crystal & method & remark & result \\
\hline
Cl_S in free-standing monolayer 2H-WS2 under 2% biaxial compressive strain & rev-vdW-DF2 & a lower bound, as the guest's own compounds aren't counted; not checked against measurements & formation energy when neutral (W-rich, with Cl from Cl2 gas) 0.30 eV; formation energy when neutral (S-rich, with Cl from Cl2 gas) 1.52 eV \\
Sn on S's site in free-standing monolayer 1T-SnS2 & rev-vdW-DF2 & not checked against measurements & formation energy when neutral (from α-Sn and α-S) 1.30 eV; formation energy when neutral (Sn-rich) 0.75 eV; formation energy when neutral (S-rich) 2.41 eV \\
H_ad–Nb_Mo complex, free-standing 2H-phase MoSe2 single layer & r2SCAN+rVV10 & the same atoms are lower as another defect; not checked against measurements & formation energy when neutral (from bcc Nb, H2 gas and bcc Mo) -0.05 eV \\
H_ad–Fe_Mo complex, free-standing 2H-phase MoS2 single layer & rev-vdW-DF2 & a lower bound, as the guest's own compounds aren't counted; not checked against measurements & formation energy when neutral (Mo-rich, with Fe from bcc Fe and H from H2 gas) 3.08 eV; formation energy when neutral (S-rich, with Fe from bcc Fe and H from H2 gas) 0.41 eV \\
P_B in free-standing monolayer h-BN & r2SCAN+rVV10 & depends on the cell's size; a lower bound, as the guest's own compounds aren't counted; not checked against measurements & formation energy when neutral (B-rich, with P from black P) 3.01 eV; formation energy when neutral (N-rich, with P from black P) 0.33 eV \\
Ta on Mo's site in free-standing monolayer 2H-MoTe2 & HSE06 & not checked against measurements & formation energy when neutral (from bcc Ta and bcc Mo) -0.24 eV \\
free-standing 2H-WSe2 monolayer containing F_Se next to V_Se in the opposite Se sublayer & rev-vdW-DF2 & a lower bound, as the guest's own compounds aren't counted; not checked against measurements & formation energy when neutral (W-rich, with F from F2 gas) 0.46 eV; formation energy when neutral (Se-rich, with F from F2 gas) 1.94 eV \\